Simulation summary

* Cd2MnS3 [Cm]: DFT-r2SCAN formation energy -0.9 eV atom⁻¹
* Li₅NCl₂ [R3̄m]: r2SCANh formation energy -1.3 eV atom⁻¹
* FeSrN [Cmcm]: DFT-r2SCAN formation energy -0.5 eV atom⁻¹
* InAlP2 [P-4m2]: r2SCAN+rVV10 formation energy -0.5 eV atom⁻¹
* YCa₂H₇ [P3m1]: DFT-r2SCAN formation energy -0.7 eV atom⁻¹
* OsZrH₃ [Cmcm]: DFT-r2SCAN formation energy -0.4 eV atom⁻¹
* Ba3IrSi3N3 [P63/m]: DFT-r2SCAN formation energy -0.6 eV atom⁻¹
* antifluorite Rb2S [Fm-3m]: r2SCAN+rVV10 formation energy -1.2 eV atom⁻¹; vs experiment: formation enthalpy -361 kJ/mol (298 K)